Computed values

Q: What does DD-r2SCAN give for Pt in an interstitial position (Pt(i)) in alpha-quartz SiO2 (space group P3_221) (total magnetic moment 1 μB for q = +1 and 0 μB for q = 0)?
A: The total mass-weighted distortion ΔQ (+1/0) is 9.24 amu^½ Å and the maximum ionic displacement between the +1 and 0 charge states is 0.44 Å.

Task: estimate the DFT-r2SCAN result for C (space group Fd-3m) (stretched along [100] with all other stress components relaxed to a constant 8 GPa hydrostatic pressure, stress and strain in excess of their hydrostatic values).
Answer: transverse strain along [010] at 15% tensile strain -0.5 %, transverse strain along [010] at 17.5% tensile strain -0.4 %, transverse strain along [010] at 20% tensile strain -0.2 %, transverse strain along [010] at 22.5% tensile strain 0.0 %, transverse strain along [010] at 25% tensile strain 0.3 % and transverse strain along [010] at 27.5% tensile strain 0.6 %

Q: What does r2SCAN+rVV10 give for atomic Cl on bare a-InGaZnO4 (coverage of 0.86 nm⁻²) (remark: the gap nearly closes, so it's sensitive to the cell and method; one small patch, and a learned potential made the glass)?
A: The adsorption-induced deformation energy of the surface is 1.27 eV, the interaction energy between the deformed adsorbate and the deformed surface is -3.31 eV, the dispersion component of the adsorption energy from the nonlocal correlation functional is -0.12 eV, the change in zero-point energy upon adsorption is 0.03 eV and the highest adsorbate harmonic frequency is 297 cm-1.

Q: What does HSE06 ΔSCF on r2SCAN+rVV10 geometries give for an F atom (in BF2; bonded to B; one of 2 alike) of reacted BF3 (split into CH3BF2 (with CH3 from the slab, with no bond to the surface) and F (on Si)) on (111)-oriented silicon with its outermost atoms capped 1:1 by CH3 (surface coverage 0.87 nm⁻²) (remark: its lab check passed, but had no case like this; other products may be lower)?
A: The F 1s core-electron binding energy (CEBE) from the adsorbate-free substrate's vacuum level on a scale anchored to one measured line is 691.78 eV.